First-principles data

Calculations on rhodium thermal ALD on Rh(111), metal precursor [RhCl(PF₃)₂]2, second reactant O₂, third reactant H₂ (doses: 10 Pa for 2 s then 100 Pa for 10 s then 100 Pa for 10 s, with 5 s purges) with a mean-field microkinetic model on rev-vdW-DF2 (worse than guessing on published processes) (remark: this model missed its lab check; by-products leave only because the model's crowding weakens their binding; self-limited growth; the cycles swing, perhaps falsely, and their mean is taken) yield a net number of Rh atoms deposited per unit area per cycle at 100 °C of 1.2 atoms/nm².